Computed values

Ti2NbVSi8 [Pmm2]
functional: r2SCAN
electronic DOS in a window of about ±0.4 eV centered on the Fermi energy: 0.386 states/eV per atom

Ta3MoSe8 [Cm], substitutional P impurity at the Se site (site 7 of 8), 6.25% P-doped
functional: r2SCAN
remark: doubtful: the cells may differ in a second way, such as a distortion that only some of them made, so their differences needn't come from the stated change
electronic DOS in a window of about ±0.4 eV centered on the Fermi energy: 0.492 states/eV per atom

Sn4S6TeSe [Pm]
functional: r2SCAN
electronic DOS in a window of about ±0.4 eV centered on the Fermi energy: 0.099 states/eV per atom

ordered W0.5Mo0.5N [P3m1]
functional: vdW-DF-C09
electronic DOS in a window of about ±0.4 eV centered on the Fermi energy: 0.362 states/eV per atom

NbV3O8 [Pmm2], substitutional N impurity at the O site (site 1 of 6), 12.5% N-doped
functional: r2SCAN
electronic DOS in a window of about ±0.4 eV centered on the Fermi energy: 0.281 states/eV per atom
electron spin polarization in an energy window around EF: 36.88 %
total spin magnetic moment of the cell: 1.577 μB
largest on-site spin moment: 0.892 μB

CoAgCu [P3m1], Mn substituting for Co, 11.1% Mn
functional: PBEsol
remark: not the ground state
electronic DOS in a window of about ±0.4 eV centered on the Fermi energy: 0.777 states/eV per atom
electron spin polarization in an energy window around EF: -60.33 %
total spin magnetic moment of the cell: 16.77 μB
largest on-site spin moment: 3.480 μB

TiW [Cmmm], Hf substituting for Ti, 25% Hf
functional: PBE
electronic DOS in a window of about ±0.4 eV centered on the Fermi energy: 1.181 states/eV per atom

GeSi4C [P3m1]
functional: LDA
electronic DOS in a window of about ±0.4 eV centered on the Fermi energy: 0.105 states/eV per atom

FePt2Ni [Pmm2]
functional: PBEsol
electronic DOS in a window of about ±0.4 eV centered on the Fermi energy: 0.908 states/eV per atom
electron spin polarization in an energy window around EF: -47.53 %
largest on-site spin moment: 2.975 μB

ordered W0.5Mo0.5 [C2/m], substitutional vanadium impurity at the W site (next to 4 Mo and 4 W), 1 in every 12 substituted
functional: r2SCAN
electronic DOS in a window of about ±0.4 eV centered on the Fermi energy: 0.503 states/eV per atom

AlB2-type TiB2, substitutional Mo impurity at the Ti site, 1 in every 8 substituted
functional: r2SCAN
electronic DOS in a window of about ±0.4 eV centered on the Fermi energy: 0.207 states/eV per atom

B2 AuZn [Pm-3m], substitutional In impurity at the Au site, 6.25% In-doped
functional: PBE
electronic DOS in a window of about ±0.4 eV centered on the Fermi energy: 0.244 states/eV per atom

Si6C5Ge [P1], substitutional B impurity at the C site (site 3 of 5), 1 in every 10 substituted
functional: PBEsol
electronic DOS in a window of about ±0.4 eV centered on the Fermi energy: 0.049 states/eV per atom

CrNbC2 [R-3m], neutral C monovacancy, calculated in a cell of 28 atoms
functional: PBE
electronic DOS in a window of about ±0.4 eV centered on the Fermi energy: 0.572 states/eV per atom
electron spin polarization in an energy window around EF: 31.70 %
total spin magnetic moment of the cell: 10.33 μB
largest on-site spin moment: 1.778 μB

LiAg2 [P-3m1], substitutional Ni impurity at the Ag site, 1 in every 18 substituted
functional: PBE
remark: doubtful
electronic DOS in a window of about ±0.4 eV centered on the Fermi energy: 0.350 states/eV per atom

V2AlC MAX phase, substitutional P impurity at the C site, 1 in every 8 substituted
functional: PBEsol
electronic DOS in a window of about ±0.4 eV centered on the Fermi energy: 0.598 states/eV per atom